Relaxed structures from a DFT study of these cases:
- P on Si's site with added H near the interface of HfO2/SiO2 on Si(001)
- P on Si's site near the interface of HfO2/SiO2 on Si(001)

They can include metastable forms and reference structures, such as a clean host or a free molecule. Learned potentials proposed many of the starting structures, and made any amorphous part.

A periodic cell (H5Hf33O130PSi121, charge +1, net moment 1 μB), relaxed in r2SCAN:
290
Lattice="10.8885 0 0 0 10.8885 0 1.0762 -0.3654 37.9438" pbc="T T T"
O 2.818 2.757 0.147
O 8.28 8.138 0.194
Si 9.434 9.283 0.227
Si 4.007 3.871 0.256
Si 1.973 7.054 0.343
Si 1.56 1.75 0.39
Si 4.063 9.406 0.376
Si 7.485 1.812 0.532
Si 7.171 6.983 0.46
Si 9.151 3.598 0.568
Si 0.208 8.155 1.52
Si 2.791 0.067 1.589
Si 5.645 2.791 1.628
Si 8.454 0.037 1.689
Si 3 5.479 1.702
Si 5.593 8.212 1.704
Si 0.061 2.782 1.828
Si 8.274 5.397 1.772
Si 4.231 1.397 2.942
Si 1.521 4.176 3.036
Si 9.743 6.81 2.966
Si 1.487 9.549 2.967
Si 6.99 9.592 3.003
Si 6.887 4.12 3.13
Si 4.305 6.829 3.099
Si 9.743 1.316 3.168
Si 2.883 2.754 4.348
Si 8.352 8.184 4.335
Si 5.584 0.045 4.352
Si 8.305 2.726 4.422
Si 0.169 5.505 4.414
Si 2.867 8.209 4.364
Si 0.211 -0.036 4.469
Si 5.602 5.486 4.509
Si 6.927 1.381 5.75
Si 4.235 9.569 5.732
Si 1.556 1.393 5.76
Si 4.197 4.103 5.767
Si 9.687 4.114 5.75
Si 1.517 6.864 5.753
Si 7.01 6.861 5.776
Si 9.678 9.514 5.758
Si 2.896 0.038 7.137
Si 8.299 0.006 7.083
Si 11.052 2.747 7.111
Si 5.582 2.754 7.106
Si 2.852 5.486 7.11
Si 8.351 5.482 7.141
Si 5.601 8.212 7.113
Si 11.031 8.176 7.133
Si 9.651 1.376 8.431
Si 4.256 1.407 8.491
Si 1.501 4.139 8.479
Si 6.938 4.124 8.451
Si 4.223 6.833 8.461
Si 9.703 6.83 8.532
Si 1.496 9.55 8.463
Si 6.968 9.557 8.48
Si 10.974 -0.007 9.798
Si 5.632 0.051 9.832
Si 2.894 2.806 9.819
Si 8.295 2.751 9.786
Si 5.584 5.479 9.828
Si 2.854 8.189 9.826
Si 11.057 5.467 9.903
Si 8.303 8.181 9.87
Si 1.477 1.398 11.027
Si 4.252 9.557 11.123
Si 6.965 1.43 11.203
Si 4.261 4.142 11.241
Si 9.596 4.112 11.174
Si 6.929 6.81 11.215
Si 1.537 6.848 11.274
Si 9.629 9.553 11.253
Si 2.854 0.076 12.346
Si 11.006 2.698 12.398
Si 5.601 8.235 12.542
Si 8.258 0.062 12.611
Si 5.618 2.767 12.599
Si 8.193 5.384 12.601
Si 10.994 8.182 12.618
Si 2.978 5.547 12.665
Si 1.472 4.082 13.694
Si 1.603 9.596 13.739
Si 4.139 1.38 13.797
Si 9.743 1.353 13.877
Si 9.61 6.723 13.911
Si 6.751 9.718 13.978
Si 4.335 7.002 14.111
Si 6.781 4.002 14.308
Si 2.547 2.542 15.02
Si 0.498 0.212 15.145
Si 10.887 5.183 15.075
Si 8.719 2.938 15.239
O 7.634 8.981 15.17
Si 4.926 10.566 15.185
P 6.125 6.062 15.347
Si 3.219 8.833 15.261
H 5.83 3.4 15.354
O 1.5 1.422 15.598
Si 8.117 7.493 15.57
O 9.822 4.077 15.699
H 0.778 5.857 16.136
O 3.112 3.303 16.334
H 5.349 0.129 16.541
O 11.1 10.286 16.537
O 8.302 2.107 16.583
O 2.388 8.691 16.694
O 5.437 5.759 16.778
O 8.64 7.55 17.103
Si 1.161 9.4 17.533
O 6.785 3.761 17.813
Si 2.774 3.349 17.916
Si 8.017 2.725 18.058
O 1.27 3.958 18.131
Si 5.549 4.76 18.084
O 10.225 5.8 18.119
O 11.051 8.281 18.138
Si 9.754 7.327 18.285
O 4.068 4.202 18.451
O 2.843 1.872 18.556
O 9.441 3.347 18.56
O 1.846 10.3 18.688
Si 10.702 4.386 18.754
O 7.41 1.613 19.041
O 6.038 5.635 19.341
Si 2.125 0.788 19.522
O 9.009 7.612 19.71
O 0.675 1.417 19.925
O 6.763 10.086 19.991
O 9.224 0.337 20.339
Si 7.607 0.575 20.266
O 10.889 4.64 20.322
Si 6.462 5.203 20.849
O 2.996 0.547 20.854
Si 10.464 1.081 21.045
O 7.909 4.539 21.073
Si 9.243 7.966 21.283
Hf 6.069 8.817 21.329
O 5.349 4.162 21.441
O 6.457 6.668 21.561
O 10.418 8.951 21.551
O 7.196 1.179 21.695
O 3.31 5.749 21.66
O 10.063 2.418 21.939
Hf 9.774 4.462 21.88
O 4.219 8.22 21.872
O 2.92 3.127 22.147
O 1.614 7.703 22.121
O 7.916 8.578 22.1
Si 3.946 4.357 22.196
O 9.392 6.579 22.161
O 11.091 0.278 22.309
Si 3.074 7.182 22.361
O 5.443 10.279 22.583
Hf 3.203 1.03 22.776
Hf 0.746 9.229 23.103
O 11.345 4.819 23.175
O 2.634 9.952 23.274
Hf 7.622 6.643 23.39
Hf 6.635 0.838 23.567
O 4.956 1.947 23.585
O 1.641 1.809 23.72
O 6.514 5.001 23.83
O 3.883 4.587 23.853
Hf 10.482 1.527 23.959
O 8.457 1.975 24.043
O 8.905 4.855 23.986
O 3.392 7.202 24.038
O 5.92 7.615 24.074
Hf 4.479 9.191 24.135
Hf 1.892 3.82 24.188
O 11.518 7.822 24.639
O 10.678 10.585 24.72
Hf 10.473 6.036 24.752
O 8.781 7.464 24.823
O 6.258 10.138 24.905
Hf 7.543 3.599 25.032
Hf 5.074 5.912 24.994
O 3.753 0.328 25.054
O 11.045 3.056 25.258
O 1.419 5.472 25.487
O 6.617 1.661 25.567
Hf 4.577 2.19 25.722
O 2.755 3.002 25.908
O 5.62 4.002 25.938
Hf 2.193 7.313 26.011
O 3.747 8.769 26.03
O 6.74 6.257 26.326
O 3.796 6.021 26.513
O 8.632 9.768 26.535
O 9.832 5.989 26.626
Hf 6.849 -0.254 26.775
O 1.482 0.769 26.843
Hf 8.328 7.584 26.809
Hf 10.552 10.417 26.782
O 8.027 3.751 26.924
O 1.306 9.11 26.864
Hf 3.047 10.47 26.902
O 9.95 1.447 27.032
Hf 0.964 2.707 27.161
O 4.713 0.885 27.356
O 6.523 8.803 27.564
Hf 6.536 4.909 27.902
O 9.996 7.939 28.036
O 1.976 6.901 28.072
O 7.29 1.121 28.208
O 10.417 3.9 28.211
O 2.264 3.782 28.322
Hf 8.903 2.483 28.383
O 4.926 3.665 28.46
Hf 3.404 5.462 28.495
O 8.05 6.162 28.559
Hf 9.982 5.841 28.757
O 5.247 6.381 28.853
O 2.793 9.716 28.861
O 10.647 10.329 28.867
Hf 0.86 8.505 28.973
Hf 5.615 1.874 29.204
O 0.943 1.856 29.345
O 7.318 3.457 29.407
Hf 5.776 8.323 29.389
O 5.422 10.476 29.659
O 3.745 1.502 29.901
O 11.097 6.928 30.117
Hf 2.369 2.962 30.2
O 9.298 1.875 30.282
O 2.917 5.11 30.38
O 7.393 8.199 30.365
Hf 3.617 10.359 30.517
Hf 10.914 0.481 30.581
O 9.547 4.662 30.737
O 4.412 8.465 30.892
O 0.941 9.357 30.882
O 5.863 2.493 31.24
Hf 7.94 3.237 31.392
O 1.955 0.855 31.602
O 1.063 3.685 31.652
Si 7.718 8.396 31.934
Si 10.586 4.502 31.954
O 3.508 3.375 32.068
O 7.074 4.92 32.066
Hf 11.171 7.861 32.124
O 9.178 7.832 32.2
O 9.89 0.078 32.273
O 2.399 7.21 32.258
O 7.468 9.943 32.31
Hf 2.521 5.182 32.45
Si 4.837 2.593 32.506
O 7.819 1.7 32.63
O 11.241 5.811 32.624
O 6.504 7.582 32.749
O 3.218 9.835 32.702
Si 8.417 0.237 32.913
O 4.265 1.116 32.896
O 4.722 5.937 32.936
Si 2.752 0.471 32.989
Hf 4.06 7.95 32.95
O 9.758 3.592 33.056
Si 6.372 5.93 33.076
O 5.439 3.319 33.84
O 11.197 8.719 33.919
O 1.918 0.776 34.306
O 2.429 5.192 34.417
O 8.262 0.061 34.541
O 7.177 5.826 34.495
Si 9.971 3.439 34.712
O 3.414 7.612 34.815
O 11.495 2.885 35.062
O 9.249 7.465 35.234
O 3.475 2.536 35.329
O 8.777 2.514 35.254
O 9.629 4.912 35.276
Si 10.746 8.137 35.34
Si 1.941 1.959 35.421
Si 5.101 2.796 35.357
Si 8.475 6.057 35.449
Si 2.431 6.452 35.423
Si 7.799 1.242 35.535
O 6.186 1.571 35.516
O 11.816 6.988 35.733
O 5.418 3.807 36.606
O 10.781 9.228 36.584
O 1.834 1.274 36.892
O 2.849 5.879 36.896
O 8.133 0.781 37.044
O 7.846 5.997 36.953
H 5.782 9.613 37.108
H 10.727 3.667 37.194
O 4.05 7.907 37.866

A periodic cell (H5Hf33O130PSi121, charge +1, net moment 1 μB), relaxed in r2SCAN:
290
Lattice="10.8885 0 0 0 10.8885 0 1.0762 -0.3654 37.9438" pbc="T T T"
O 2.821 2.763 0.146
Si 4.011 3.875 0.247
O 8.284 8.142 0.191
Si 9.439 9.285 0.216
Si 1.98 7.058 0.333
Si 1.564 1.753 0.384
Si 4.072 9.41 0.364
Si 7.492 1.815 0.521
Si 7.176 6.986 0.451
Si 9.16 3.601 0.555
Si 0.215 8.16 1.513
Si 2.8 0.071 1.58
Si 5.651 2.795 1.62
Si 8.46 0.042 1.683
Si 3.006 5.483 1.698
Si 5.6 8.217 1.697
Si 0.067 2.787 1.823
Si 8.284 5.4 1.762
Si 4.238 1.4 2.932
Si 1.528 4.18 3.028
Si 9.75 6.814 2.955
Si 1.494 9.555 2.957
Si 6.997 9.597 2.994
Si 6.895 4.124 3.117
Si 4.312 6.836 3.091
Si 9.748 1.321 3.16
Si 5.591 0.049 4.346
Si 2.892 2.758 4.342
Si 8.36 8.189 4.327
Si 8.312 2.732 4.414
Si 0.175 5.51 4.409
Si 2.872 8.216 4.357
Si 0.219 -0.031 4.461
Si 5.612 5.489 4.497
Si 1.563 1.397 5.75
Si 6.934 1.387 5.739
Si 9.694 4.118 5.742
Si 1.523 6.871 5.744
Si 9.687 9.518 5.748
Si 4.24 9.574 5.725
Si 4.209 4.11 5.756
Si 7.018 6.863 5.763
Si 2.9 0.044 7.133
Si 8.307 0.012 7.071
Si 5.59 2.76 7.1
Si 11.062 2.753 7.105
Si 2.863 5.494 7.1
Si 8.36 5.489 7.134
Si 5.603 8.206 7.099
Si 11.04 8.184 7.13
Si 9.66 1.379 8.419
Si 6.944 4.135 8.441
Si 4.261 1.417 8.481
Si 1.517 4.147 8.463
Si 4.226 6.84 8.462
Si 9.713 6.835 8.526
Si 1.505 9.554 8.462
Si 6.972 9.552 8.451
Si 5.628 0.031 9.802
Si 10.981 -0.003 9.797
Si 2.906 2.823 9.816
Si 8.304 2.758 9.771
Si 5.588 5.482 9.829
Si 2.857 8.195 9.84
Si 11.086 5.48 9.892
Si 8.304 8.194 9.852
Si 1.487 1.414 11.014
Si 6.967 1.401 11.149
Si 9.639 4.11 11.138
Si 4.258 9.566 11.132
Si 6.922 6.839 11.202
Si 9.631 9.551 11.241
Si 4.266 4.156 11.253
Si 1.549 6.853 11.296
Si 2.848 0.093 12.347
Si 11.028 2.707 12.402
Si 5.617 2.705 12.548
Si 8.27 5.44 12.524
Si 8.266 0.076 12.584
Si 10.965 8.172 12.632
Si 5.599 8.25 12.568
Si 3.009 5.571 12.703
Si 1.48 4.102 13.702
Si 1.543 9.641 13.718
Si 4.143 1.383 13.815
Si 9.756 1.348 13.867
Si 7.029 3.988 13.905
Si 9.57 6.746 13.973
Si 6.774 9.75 13.967
Si 4.315 7.085 14.167
H 6.117 4.753 14.782
Si 2.55 2.56 15.032
Si 10.867 5.183 15.075
O 7.75 9.052 15.098
Si 0.486 0.229 15.157
Si 8.712 2.923 15.185
Si 3.157 8.885 15.206
Si 4.92 10.553 15.183
O 1.502 1.433 15.595
Si 8.029 7.539 15.644
O 9.793 4.069 15.678
P 5.741 7.054 16.032
H 0.761 5.836 16.146
O 3.119 3.309 16.352
H 5.323 0.12 16.541
O 8.201 2.141 16.52
O 11.098 10.302 16.55
O 2.376 8.708 16.663
O 5.365 5.671 16.788
O 8.707 7.676 17.117
Si 1.174 9.41 17.533
O 6.645 3.678 17.833
Si 2.727 3.36 17.926
Si 7.941 2.716 18.019
O 1.203 3.935 18.094
Si 5.475 4.75 18.119
O 10.199 5.82 18.105
O 11.099 8.286 18.181
Si 9.778 7.361 18.295
O 9.358 3.375 18.502
O 3.984 4.23 18.511
O 2.818 1.884 18.561
Si 10.64 4.385 18.716
O 1.87 10.305 18.684
O 7.427 1.558 19
O 6.037 5.614 19.355
Si 2.119 0.79 19.523
O 9.028 7.617 19.726
O 0.659 1.401 19.922
O 6.766 10.065 19.994
Si 7.603 0.559 20.257
O 10.839 4.608 20.289
O 9.217 0.319 20.367
O 2.989 0.554 20.857
Si 6.455 5.185 20.863
Si 10.461 1.069 21.054
O 7.9 4.523 21.098
Si 9.244 7.961 21.298
Hf 6.068 8.798 21.323
O 5.339 4.145 21.45
O 6.449 6.652 21.571
O 10.407 8.953 21.583
O 7.172 1.186 21.672
O 3.305 5.742 21.666
O 10.063 2.408 21.949
Hf 9.771 4.451 21.878
O 4.216 8.212 21.884
O 1.609 7.697 22.128
O 7.908 8.56 22.109
O 2.902 3.125 22.155
Si 3.935 4.349 22.2
O 9.394 6.569 22.17
O 11.107 0.278 22.316
Si 3.068 7.175 22.366
O 5.451 10.263 22.578
Hf 3.191 1.025 22.777
Hf 0.748 9.226 23.115
O 11.343 4.814 23.172
O 2.639 9.946 23.277
Hf 7.619 6.63 23.393
Hf 6.63 0.835 23.55
O 4.947 1.938 23.579
O 1.638 1.804 23.736
O 6.509 4.989 23.835
O 3.879 4.578 23.858
Hf 10.479 1.522 23.964
O 8.452 1.964 24.037
O 8.901 4.846 23.993
O 3.387 7.192 24.043
O 5.918 7.603 24.082
Hf 4.482 9.182 24.131
Hf 1.887 3.815 24.19
O 11.515 7.816 24.647
Hf 10.47 6.03 24.75
O 10.676 10.578 24.724
O 8.779 7.457 24.824
O 6.255 10.136 24.899
Hf 7.54 3.589 25.032
Hf 5.071 5.903 24.997
O 3.749 0.325 25.057
O 11.038 3.055 25.261
O 1.416 5.467 25.487
O 6.611 1.656 25.559
Hf 4.573 2.185 25.716
O 2.751 2.999 25.913
O 5.618 3.995 25.946
Hf 2.192 7.308 26.012
O 3.745 8.764 26.029
O 6.738 6.252 26.33
O 3.793 6.015 26.517
O 8.631 9.762 26.533
O 9.829 5.983 26.626
Hf 6.849 -0.257 26.765
O 1.479 0.764 26.845
Hf 8.326 7.579 26.807
Hf 10.55 10.41 26.783
O 8.025 3.744 26.924
O 1.305 9.106 26.866
Hf 3.046 10.466 26.899
O 9.947 1.441 27.029
Hf 0.963 2.703 27.16
O 4.71 0.886 27.356
O 6.519 8.802 27.56
Hf 6.534 4.904 27.903
O 9.996 7.935 28.033
O 1.973 6.895 28.074
O 7.287 1.117 28.203
O 10.414 3.894 28.212
O 2.26 3.78 28.325
Hf 8.901 2.476 28.38
O 4.922 3.665 28.469
Hf 3.404 5.458 28.496
O 8.05 6.157 28.56
Hf 9.982 5.837 28.753
O 5.246 6.379 28.854
O 2.793 9.709 28.86
O 10.644 10.324 28.868
Hf 0.86 8.501 28.971
Hf 5.612 1.868 29.2
O 0.941 1.852 29.346
O 7.316 3.45 29.406
Hf 5.776 8.321 29.385
O 5.419 10.474 29.66
O 3.742 1.497 29.902
O 11.094 6.925 30.118
Hf 2.368 2.958 30.199
O 9.295 1.869 30.281
O 2.915 5.107 30.383
O 7.393 8.198 30.36
Hf 3.614 10.354 30.514
Hf 10.912 0.477 30.58
O 9.546 4.656 30.736
O 4.412 8.461 30.89
O 0.943 9.353 30.881
O 5.863 2.486 31.238
Hf 7.939 3.232 31.388
O 1.954 0.851 31.603
O 1.062 3.68 31.652
Si 7.718 8.394 31.929
Si 10.585 4.498 31.951
O 3.508 3.371 32.068
O 7.075 4.916 32.062
Hf 11.17 7.856 32.117
O 9.177 7.83 32.2
O 9.89 0.074 32.274
O 2.397 7.206 32.257
O 7.466 9.94 32.309
Hf 2.52 5.178 32.446
Si 4.837 2.589 32.502
O 7.819 1.698 32.634
O 11.239 5.806 32.623
O 6.504 7.579 32.744
O 3.219 9.831 32.702
Si 8.416 0.233 32.91
O 4.264 1.113 32.901
O 4.723 5.934 32.935
Hf 4.061 7.947 32.943
Si 2.752 0.467 32.988
O 9.758 3.588 33.056
Si 6.372 5.927 33.07
O 5.441 3.316 33.836
O 11.202 8.715 33.914
O 1.92 0.772 34.306
O 2.429 5.188 34.417
O 8.261 0.056 34.539
O 7.18 5.824 34.49
Si 9.972 3.437 34.709
O 3.416 7.611 34.813
O 11.496 2.884 35.06
O 9.252 7.463 35.232
O 3.477 2.536 35.33
O 8.78 2.51 35.255
O 9.631 4.909 35.275
Si 10.751 8.135 35.333
Si 1.943 1.958 35.416
Si 5.102 2.795 35.351
Si 8.478 6.056 35.442
Si 2.434 6.451 35.417
Si 7.8 1.24 35.53
O 6.187 1.571 35.517
O 11.819 6.988 35.735
O 5.421 3.81 36.599
O 10.785 9.23 36.576
O 1.836 1.277 36.89
O 2.854 5.879 36.892
O 7.847 5.999 36.947
O 8.133 0.777 37.04
H 5.788 9.616 37.096
H 10.743 3.671 37.184
O 4.059 7.909 37.86

A periodic cell (H5Hf33O130PSi121), relaxed in r2SCAN:
290
Lattice="10.8885 0 0 0 10.8885 0 1.0762 -0.3654 37.9438" pbc="T T T"
O 2.861 2.734 0.123
O 8.324 8.113 0.176
Si 9.468 9.269 0.242
Si 4.042 3.857 0.266
Si 1.601 1.734 0.399
Si 2.013 7.046 0.358
Si 4.114 9.383 0.386
Si 7.521 1.794 0.545
Si 7.207 6.971 0.474
Si 9.194 3.572 0.574
Si 0.252 8.147 1.516
Si 2.838 0.049 1.58
Si 5.685 2.78 1.625
Si 8.494 0.019 1.695
Si 3.041 5.464 1.703
Si 5.641 8.196 1.718
Si 0.11 2.766 1.832
Si 8.322 5.38 1.761
Si 4.281 1.375 2.943
Si 1.571 4.157 3.047
Si 9.795 6.788 2.963
Si 1.541 9.531 2.967
Si 7.041 9.572 3.023
Si 6.943 4.102 3.126
Si 4.356 6.806 3.108
Si 9.795 1.295 3.172
Si 2.939 2.733 4.345
Si 8.413 8.155 4.333
Si 5.634 0.028 4.356
Si 8.359 2.708 4.415
Si 0.222 5.49 4.413
Si 2.921 8.194 4.359
Si 5.667 5.464 4.503
Si 0.27 10.835 4.464
Si 4.289 9.547 5.741
Si 1.62 1.368 5.762
Si 6.986 1.365 5.75
Si 4.269 4.078 5.761
Si 9.744 4.092 5.751
Si 1.576 6.848 5.751
Si 7.076 6.83 5.782
Si 9.745 9.485 5.751
Si 2.956 0.02 7.149
Si 8.365 -0.022 7.057
Si 0.227 2.726 7.1
Si 5.643 2.731 7.111
Si 2.932 5.473 7.085
Si 0.214 8.161 7.133
Si 5.666 8.184 7.101
Si 8.414 5.449 7.152
Si 9.723 1.331 8.41
Si 1.595 4.119 8.44
Si 4.322 1.388 8.51
Si 7.001 4.085 8.473
Si 4.296 6.811 8.46
Si 9.771 6.816 8.527
Si 1.568 9.524 8.486
Si 7.029 9.541 8.458
Si 5.691 0 9.834
Si 11.044 -0.024 9.807
Si 8.348 2.656 9.773
Si 2.965 2.806 9.821
Si 0.284 5.455 9.847
Si 5.649 5.463 9.838
Si 2.955 8.173 9.841
Si 8.364 8.188 9.843
Si 1.568 1.38 11.029
Si 9.745 4.025 11.031
Si 7.034 1.317 11.239
Si 6.987 6.84 11.196
Si 4.35 9.523 11.188
Si 4.332 4.131 11.27
Si 1.644 6.816 11.259
Si 9.683 9.537 11.255
Si 8.4 5.38 12.344
Si 2.953 0.091 12.372
Si 11.069 2.666 12.376
Si 5.692 2.7 12.582
Si 11.09 8.17 12.552
Si 8.308 -0.044 12.716
Si 3.056 5.541 12.711
Si 5.675 8.198 12.658
Si 1.546 4.036 13.667
Si 1.569 9.684 13.707
Si 7.109 4.102 13.82
Si 9.77 6.621 13.751
Si 4.238 1.371 13.886
Si 9.746 1.397 13.881
Si 4.271 7.083 14.216
Si 6.853 9.578 14.205
H 6.237 5.062 14.537
O 8.679 7.165 14.849
Si 2.599 2.543 15.045
Si 10.973 5.145 15.036
Si 0.483 0.277 15.116
Si 8.708 3.026 15.163
Si 3.116 8.891 15.232
Si 4.946 10.506 15.256
O 1.556 1.412 15.611
O 9.854 4.095 15.685
Si 7.604 7.915 15.781
H 0.809 5.863 16.108
P 5.452 7.044 16.242
O 3.028 3.394 16.365
O 8.079 2.292 16.478
O 11.015 10.354 16.497
H 5.277 0.061 16.641
O 2.264 8.716 16.662
O 5.561 5.489 16.756
O 8.392 8.039 17.23
Si 1.068 9.464 17.494
Si 2.572 3.493 17.916
Si 7.843 2.724 18.02
O 9.945 5.983 18.005
O 6.409 3.481 18.074
O 1.046 4.092 18.054
Si 5.378 4.711 18.167
O 10.929 8.4 18.157
Si 9.558 7.54 18.263
O 9.202 3.512 18.477
O 3.82 4.376 18.52
O 2.656 2.022 18.571
Si 10.458 4.562 18.634
O 1.787 10.38 18.625
O 7.554 1.433 18.922
O 5.971 5.623 19.363
Si 2.005 0.859 19.48
O 8.919 7.712 19.764
O 11.417 1.416 19.893
O 6.71 10.057 20.003
O 10.681 4.784 20.213
Si 7.56 0.544 20.259
O 9.148 0.265 20.518
O 2.888 0.615 20.811
Si 6.396 5.195 20.869
Si 10.404 1.083 21.083
O 7.835 4.532 21.128
Si 9.171 8.006 21.333
Hf 6.011 8.791 21.324
O 5.272 4.16 21.453
O 7.051 1.246 21.617
O 6.395 6.661 21.582
O 3.242 5.768 21.674
O 10.337 8.984 21.652
O 10.033 2.449 21.949
Hf 9.726 4.495 21.852
O 4.158 8.229 21.897
O 2.826 3.158 22.147
O 1.552 7.725 22.148
Si 3.87 4.372 22.198
O 9.328 6.598 22.18
O 7.834 8.585 22.157
O 11.116 0.322 22.329
Si 3.009 7.197 22.382
O 5.404 10.271 22.568
Hf 3.113 1.051 22.733
Hf 0.706 9.258 23.143
O 11.293 4.838 23.165
O 2.604 9.978 23.272
Hf 7.564 6.642 23.408
Hf 6.568 0.86 23.511
O 4.867 1.938 23.56
O 1.606 1.832 23.761
O 6.455 4.996 23.841
O 3.828 4.592 23.858
Hf 10.44 1.555 23.976
O 8.406 1.97 24.016
O 8.853 4.867 23.997
O 3.333 7.211 24.056
O 5.862 7.613 24.098
Hf 4.437 9.209 24.14
Hf 1.837 3.843 24.197
O 11.469 7.843 24.669
O 10.641 10.609 24.733
Hf 10.422 6.052 24.752
O 8.734 7.473 24.833
O 6.222 10.158 24.881
Hf 7.493 3.6 25.029
Hf 5.022 5.913 25.006
O 3.714 0.322 25.085
O 10.993 3.079 25.272
O 6.557 1.677 25.527
O 1.369 5.489 25.487
Hf 4.519 2.19 25.705
O 2.707 3.024 25.921
O 5.571 4.004 25.954
Hf 2.151 7.325 26.025
O 3.708 8.774 26.042
O 6.7 6.265 26.332
O 3.747 6.024 26.524
O 8.601 9.779 26.533
O 9.793 6.002 26.632
Hf 6.818 -0.238 26.747
Hf 8.291 7.593 26.815
Hf 10.52 10.426 26.795
O 1.451 0.779 26.858
O 7.986 3.754 26.919
O 1.273 9.124 26.882
Hf 3.016 10.477 26.921
O 9.918 1.456 27.033
Hf 0.935 2.719 27.174
O 4.679 0.913 27.361
O 6.486 8.828 27.557
Hf 6.502 4.917 27.907
O 9.96 7.951 28.044
O 1.941 6.912 28.085
O 7.254 1.138 28.183
O 10.38 3.911 28.212
O 2.228 3.801 28.334
Hf 8.869 2.492 28.383
O 4.891 3.691 28.49
Hf 3.376 5.477 28.511
O 8.016 6.17 28.565
Hf 9.949 5.851 28.764
O 5.218 6.403 28.853
O 2.764 9.722 28.883
O 10.614 10.341 28.876
Hf 0.826 8.514 28.987
Hf 5.585 1.885 29.202
O 0.917 1.87 29.353
O 7.292 3.466 29.409
Hf 5.755 8.341 29.391
O 5.402 10.494 29.663
O 3.718 1.511 29.902
O 11.067 6.932 30.122
Hf 2.349 2.973 30.208
O 9.268 1.878 30.278
O 2.895 5.118 30.394
O 7.373 8.21 30.365
Hf 3.601 10.37 30.531
Hf 10.891 0.491 30.59
O 9.529 4.664 30.745
O 4.4 8.477 30.896
O 0.904 9.362 30.892
O 5.843 2.497 31.239
Hf 7.918 3.241 31.398
O 1.934 0.857 31.608
O 1.045 3.686 31.661
Si 7.701 8.403 31.936
Si 10.567 4.502 31.963
O 3.493 3.379 32.076
O 7.059 4.927 32.069
Hf 11.154 7.864 32.14
O 9.161 7.84 32.2
O 9.871 0.092 32.28
O 2.385 7.211 32.262
O 7.451 9.951 32.31
Si 4.822 2.594 32.511
Hf 2.504 5.183 32.467
O 7.797 1.705 32.632
O 11.224 5.812 32.63
O 3.195 9.834 32.704
O 6.491 7.588 32.752
Si 8.397 0.244 32.921
O 4.248 1.11 32.881
O 4.713 5.942 32.946
Si 2.733 0.472 32.996
Hf 4.045 7.951 32.959
O 9.744 3.59 33.064
Si 6.364 5.936 33.087
O 5.436 3.309 33.843
O 11.189 8.72 33.927
O 1.912 0.775 34.316
O 2.425 5.196 34.428
O 8.249 0.06 34.544
O 7.177 5.832 34.499
Si 9.969 3.436 34.724
O 3.405 7.616 34.818
O 11.496 2.882 35.06
O 9.249 7.465 35.233
O 3.477 2.539 35.321
O 8.775 2.506 35.256
O 9.626 4.91 35.278
Si 1.945 1.958 35.435
Si 5.104 2.795 35.37
Si 2.431 6.453 35.442
Si 10.745 8.138 35.356
O 6.186 1.565 35.523
Si 8.475 6.059 35.463
Si 7.799 1.236 35.554
O 11.812 6.982 35.732
O 5.434 3.809 36.605
O 10.798 9.229 36.59
O 1.854 1.271 36.9
O 2.86 5.88 36.903
O 7.851 5.997 36.962
O 8.151 0.769 37.051
H 5.84 9.584 37.117
H 10.762 3.627 37.191
O 4.108 7.88 37.859
